At the DFT-LDA level, InGaAsI in P-6m2 (remark: doubtful: it relaxed to a cell whose proportions differ from the given one's by over 8%) shows a cell volume per atom of 29.8 A^3/atom.